HISS+SOC gives SnZnRhRu(110) (space group F-43m) (film thickness 6.5 Å) a workfunction of 4.6 eV.
BEEF-vdW gives Mo2W4C3(010) (space group Cm) (film thickness 18.0 Å) a workfunction of 4.7 eV.
r2SCAN predicts that a neutral Sb monovacancy (site 3 of 3) in Co4AsSb3 (space group Pmm2) (supercell size: 32 atoms) has a density of states N(E) averaged over approximately E_F ± 0.4 eV of 0.715 states/eV per atom.
PET-OMat-S (machine-learned potential) predicts that AsP3 (space group R3) has an arithmetic mean of the Voigt and Reuss shear moduli of 25.40 GPa, a polycrystalline Young's modulus (Hill) of 62.22 GPa, a C11 of 65.41 GPa, a C12 of 17.91 GPa, a C13 of 26.02 GPa and a C33 of 69.27 GPa.